DFT results

* ordered Ta0.5Nb0.5Sb2 (space group P2/m), 1 + 1 superlattice: r²SCAN+rVV10 density of states within about 0.4 eV of the Fermi level 0.184 states/eV per atom
* Li2Ag3Au3 (space group P-3m1), 2 + 2 superlattice: DFT (PBEsol) density of states within about 0.4 eV of the Fermi level 0.246 states/eV per atom
* RuPtNi2Si2Ge2 (space group Pm), 1 + 1 superlattice: r2SCAN meta-GGA (remark: doubtful: the average over energy may be far from the value at the Fermi level itself, and can even change the other way) density of states within about 0.4 eV of the Fermi level 0.329 states/eV per atom
* PdCuInBi (space group P3m1): DFT (PBEsol) density of states within about 0.4 eV of the Fermi level 0.384 states/eV per atom
* Ag3Au3Sn2 (space group P-6m2): r2SCAN meta-GGA (remark: doubtful: the average over energy may be far from the value at the Fermi level itself, and can even change the other way) density of states within about 0.4 eV of the Fermi level 0.265 states/eV per atom
* TiMoSi2 (space group P-6m2): DFT (PBE) density of states within about 0.4 eV of the Fermi level 0.584 states/eV per atom
* LaCo2Ge2 (space group I4/mmm): LDA+SOC density of states within about 0.4 eV of the Fermi level 0.887 states/eV per atom
* ordered TaSi0.75Ge0.25 (space group Pmmm): DFT (PBEsol) density of states within about 0.4 eV of the Fermi level 0.432 states/eV per atom
* PtPdSiGe (space group Pmc21), 1 + 1 superlattice: optB86b-vdW density of states within about 0.4 eV of the Fermi level 0.277 states/eV per atom
* ordered Nb3Al0.5Ga0.5 (space group P-4m2), 2 + 2 superlattice: DFT (PBEsol) density of states within about 0.4 eV of the Fermi level 1.236 states/eV per atom
* MnCoSi (space group P63/mmc): r2SCAN meta-GGA density of states within about 0.4 eV of the Fermi level 0.646 states/eV per atom, spin polarisation near the Fermi level -18.50 %, largest spin moment on one atom 2.788 μB [observed: MnCoSi (TiNiSi type, Pnma): ordered moment = 2.6 μB (for Mn)]
* PtSTe (space group P3m1): DFT-LDA density of states within about 0.4 eV of the Fermi level 0.286 states/eV per atom